Calculated properties

Formula & Symmetry & Theory & Average volume per atom [Å3/atom] \\
\hline
TiHfCu$_3$LiO$_6$ & C2 & r2SCAN+U & 12 \\